Simulation summary

crystal  symmetry  method  result
Ba2MoO6Sm  #12  r2SCAN+U, at 0 K, by one route  spontaneous polarisation 0 μC/cm²
BaLa2O4  #227  HSE06  formation energy -3.3 eV per atom